{"compound": "gas-phase oxidative-addition pathway from IrCl(CO)2 + CH3OH to IrH(CH3O)Cl(CO)2", "method": "ωB97X-D3(BJ)", "ΔSr(T = 298 K, P = 1 bar) [J/(mol K)]": -169.3, "zero-point energy correction to the reaction enthalpy [kJ/mol]": 0.0}
{"compound": "CoCl2(g) + CH3CH(CH3)OH(g) → Co(CH3CH(CH3)O)Cl(g) + HCl(g)", "method": "ωB97X-D3(BJ)", "ΔSr(T = 298 K, P = 1 bar) [J/(mol K)]": -6.0, "zero-point energy correction to the reaction enthalpy [kJ/mol]": -11.6}
{"compound": "gas-phase conversion of B(CH3)2(NH2) to B(CH3)(NH2)2 via protonolysis by NH3 with release of CH4", "method": "ωB97X-D3(BJ)", "ΔSr(T = 298 K, P = 1 bar) [J/(mol K)]": -9.0, "zero-point energy correction to the reaction enthalpy [kJ/mol]": 0.3}
{"compound": "gas-phase oxidative-addition pathway from MoCl4 + GeH4 to MoH(GeH3)Cl4", "method": "ωB97X-D3(BJ)", "ΔSr(T = 298 K, P = 1 bar) [J/(mol K)]": -146.1, "zero-point energy correction to the reaction enthalpy [kJ/mol]": 9.0}
{"compound": "gas-phase reaction Ti(tBu)(OMe)3 → Ti(OMe)3 + tBu", "method": "PBE0-D3(BJ)", "reaction entropy change at 298 K, 1 bar [J/(mol K)]": 209}
{"compound": "gas-phase conversion of WCl5 to W(PH2)Cl4 via protonolysis by PH3 with release of HCl", "method": "ωB97X-D3(BJ)", "ΔSr(T = 298 K, P = 1 bar) [J/(mol K)]": 4.4, "zero-point energy correction to the reaction enthalpy [kJ/mol]": -1.0}
{"compound": "the gas-phase protolysis SiH2I2 + HN(CH3)2 → SiH2IN(CH3)2 + HI", "method": "ωB97X-D3(BJ)", "ΔSr(T = 298 K, P = 1 bar) [J/(mol K)]": -19.1, "zero-point energy correction to the reaction enthalpy [kJ/mol]": -12.6}
{"compound": "gas-phase reaction Hf(NCO)(OMe)3 → Hf(OMe)3 + NCO", "method": "PBE0-D3(BJ)", "remark": "not checked against measurements", "reaction entropy change at 298 K, 1 bar [J/(mol K)]": 182}
{"compound": "gas-phase abstraction Al(CH3CH(CH3)O)(CH3)2 + CF3 -> Al(CH3CH(CH2)O)(CH3)2 + CHF3", "method": "ωB97X-D3(BJ)", "ΔSr(T = 298 K, P = 1 bar) [J/(mol K)]": -4.6, "zero-point energy correction to the reaction enthalpy [kJ/mol]": -4.4}
{"compound": "oxidative addition [Rh(Me-amd)(CO)2] + HF → [RhH(Me-amd)F(CO)2] in the gas phase", "system": "Me-amd: N,N'-dimethylacetamidinate", "method": "ωB97X-D3(BJ)", "remark": "a species has a lower, rearranged form", "ΔSr(T = 298 K, P = 1 bar) [J/(mol K)]": -145.7, "zero-point energy correction to the reaction enthalpy [kJ/mol]": 5.6}
{"compound": "gas-phase conversion of RuCl2(CO)3 to Ru(NH2NH)Cl(CO)3 via protonolysis by N2H4 with release of HCl", "method": "ωB97X-D3(BJ)", "ΔSr(T = 298 K, P = 1 bar) [J/(mol K)]": -37.3, "zero-point energy correction to the reaction enthalpy [kJ/mol]": -6.5}
{"compound": "the gas-phase protolysis Al(C2H5)3 + HBr → Al(C2H5)2Br + C2H6", "method": "ωB97X-D3(BJ)", "ΔSr(T = 298 K, P = 1 bar) [J/(mol K)]": 1.4, "zero-point energy correction to the reaction enthalpy [kJ/mol]": 15.6}
{"compound": "gas-phase protolysis Ru(CH2CHCH2)2(cod) + N2H4 → Ru(CH2CHCH2)(NH2NH)(cod) + CH3CHCH2", "system": "cod: 1,5-cyclooctadiene", "method": "ωB97X-D3(BJ)", "ΔSr(T = 298 K, P = 1 bar) [J/(mol K)]": 24.9, "zero-point energy correction to the reaction enthalpy [kJ/mol]": -4.8}
{"compound": "the gas-phase ligand exchange WH2(O)F2 + AlH3 → WH3(O)F + AlH2F", "method": "ωB97X-D3(BJ)", "ΔSr(T = 298 K, P = 1 bar) [J/(mol K)]": 13.0, "zero-point energy correction to the reaction enthalpy [kJ/mol]": 5.4}
{"compound": "gas-phase ligand-exchange reaction Ti(CH3)Cl3 + SiH2Cl2 → TiHCl3 + SiHCl2CH3", "method": "ωB97X-D3(BJ)", "ΔSr(T = 298 K, P = 1 bar) [J/(mol K)]": 4.6, "zero-point energy correction to the reaction enthalpy [kJ/mol]": 0.5}
{"compound": "gas-phase ligand-exchange reaction ReCl5 + Al(CH3)3 → Re(CH3)Cl4 + Al(CH3)2Cl", "method": "ωB97X-D3(BJ)", "ΔSr(T = 298 K, P = 1 bar) [J/(mol K)]": 19.9, "zero-point energy correction to the reaction enthalpy [kJ/mol]": 3.5}